Within RPBE on rescaled r2SCAN geometries, a free-standing 1.24 nm thick (111) film of TiSi2 [Fddd] (with a the shortest axis and c the longest, 20 atomic layers, both faces Si-terminated and cut 0.28 Å above the next Si layer, with 4.4 O atoms/nm² adsorbed in an ordered layer on the top face, 300 K, current along [1-10]) (remark: not checked against measurements; partly reconstructed from the ideal cut; for the clean film: partly reconstructed from the ideal cut) is found to have a fraction of the adsorbate-free film's ballistic conductance along the same lattice direction of 0.924.

A free-standing 0.69 nm thick (100) film of NbAs [I41md] (4 atomic layers, with 2.4 F atoms/nm² adsorbed in an ordered layer on the top face, 300 K, current along [010]) was studied in PBEsol + non-self-consistent spin-orbit coupling on rescaled r2SCAN geometries (remark: not checked against measurements; a slightly lower magnetic state may exist; for the clean film: a slightly lower magnetic state may exist), where its fraction of the adsorbate-free film's ballistic conductance along the same lattice direction equals 0.761.

A free-standing (001) slab, 1.14 nm thick, of tetragonal tantalum phosphide [I4_1md, No. 109] (8 atomic layers thick, inequivalent surfaces, Ta-terminated top covered by an ordered oxygen overlayer at 9 atoms nm⁻², T = 300 K, current ∥ the less conductive in-plane ⟨100⟩ axis) was studied in PBEsol on rescaled r2SCAN geometries (remark: not checked against measurements; for the clean film: functionals differ widely on its moments), where its fraction of the adsorbate-free film's ballistic conductance along the same lattice direction equals 0.442.

A free-standing (0001) slab, 1.19 nm thick, of hexagonal cobalt [P6_3/mmc, No. 194] (slab of 6 atomic layers, ordered H adlayer (9.6 atoms/nm²) on the top surface, 300 K, transport along [1-100]) was studied in r2SCAN on rescaled PBEsol geometries (remark: not checked against measurements; for the clean film: a lower magnetic state may have been missed), where its fraction of the adsorbate-free film's ballistic conductance along the same lattice direction equals 0.981.